Calculated properties

According to r²SCAN, PdF2-type MgF₂ has a formation energy from the elements of -3.78 eV atom⁻¹. Experiment gives MgF2 (P42/mnm) a formation enthalpy of -268.4 kcal/mol, or -3.88 eV/atom (single crystal, 298.15 K, reaction calorimetry).